Simulation summary

YNiAl₃ intermetallic [No. 62], (001)-oriented surface, thickness t = 5.3 Å by PBEsol+DMFT -> largest lasting moment of a d shell in the paramagnet 0.030 μB, largest instantaneous moment of a d shell 0.928 μB, mass enhancement of the quasiparticles 1.048
MgCo intermetallic [No. 227], Coᵢ⁰ defect, periodic cell with 24 atoms by PBEsol+DMFT -> largest lasting moment of a d shell in the paramagnet 0.640 μB, largest instantaneous moment of a d shell 1.513 μB
cubic perovskite strontium ferrate(IV), Cd_Fe defect, sublattice concentration 1/7 by PBEsol+DMFT -> largest lasting moment of a d shell in the paramagnet 3.456 μB, largest instantaneous moment of a d shell 3.651 μB
platinum nickel silicide Pt₂NiSi₄ [No. 166], (10-11)-oriented surface, thickness t = 9.7 Å by PBEsol+DMFT -> largest lasting moment of a d shell in the paramagnet 0.045 μB, largest instantaneous moment of a d shell 0.971 μB, mass enhancement of the quasiparticles 1.036
Cu₂Al₂S₃Se [No. 5], Mn_Cu defect, sublattice concentration 1/8 by PBEsol+DMFT -> largest lasting moment of a d shell in the paramagnet 3.810 μB, largest instantaneous moment of a d shell 3.857 μB
manganese rhodium cobalt silicide MnRhCoSi [No. 216] by PBEsol+DMFT -> largest lasting moment of a d shell in the paramagnet 3.614 μB, largest instantaneous moment of a d shell 3.760 μB
chromium gallium sulfide CrGa₂S₄ [No. 164] by PBEsol+DMFT -> largest lasting moment of a d shell in the paramagnet 3.877 μB, largest instantaneous moment of a d shell 4.004 μB
Ti8CN4 [R-3m], neutral Ar interstitial, 26-atom cell by PBEsol+DMFT -> largest lasting moment of a d shell in the paramagnet 0.166 μB, largest instantaneous moment of a d shell 1.579 μB